When C on Si's site next to interstitial Cr in diamond cubic Si [Fd-3m] (charge 0, spin 2, about Cs symmetry, nucleus: Si with 4 Si at 2.36 Å, 3.3 Å from the atom with the most spin) is calculated with r²SCAN on HSE06 geometries, the Voronoi spin population of the atom is 0.018 electrons.
We ran PBEsol on HSE06 geometries on Sc on Si's site in alpha-quartz SiO2 [P3221] (charge +1, spin 1, about C1 symmetry, nucleus: Si with 4 O at 1.59 to 1.67 Å, 3.96 Å from the atom with the most spin) (remark: a lower, rearranged state exists) and found that its Voronoi spin population of the atom is -0.006 electrons.
When the B$_\text{Si}$–O$_\text{C}$ complex in 4H-silicon carbide (4H polytype, charge 0, spin 1/2, on the hexagonal site of C and the quasi-cubic site of Si, about Cs symmetry, nucleus: Si with 4 C at 1.88 to 1.90 Å, 3.06 Å from the atom with the most spin, mean of 2 alike) is calculated with DD-PBE0 on HSE06 geometries, the Voronoi spin population of the atom is 0.022 electrons.
We ran HSE06 on In$_\text{Hf}$ in baddeleyite-type hafnium oxide (charge +1, spin 1, about C1 symmetry, nucleus: In with 7 O at 2.08 to 2.50 Å, part of the defect, 2.21 Å from the atom with the most spin) (remark: a lower, rearranged state exists) and found that its Voronoi spin population of the atom is -0.003 electrons, its site-projected net spin of s character (PAW sphere) is -0.008 electrons, its p-orbital spin population in the atom's PAW sphere is -0.007 electrons and its N$_{d}$↑ − N$_{d}$↓ in the atom's PAW sphere is 0.007 electrons.
We ran PBEsol on HSE06 geometries on Ga on Si's site in beta-Si3N4 [P63/m] (charge 0, spin 1/2, about Cs symmetry, nucleus: Si with 4 N at 1.72 to 1.74 Å, 4.22 Å from the atom with the most spin, mean of 2 alike) and found that its Voronoi spin population of the atom is 0.000 electrons.